CoRu3 (Pmm2) by vdW-DF2 -> total magnetic moment per atom 0.21 μB per atom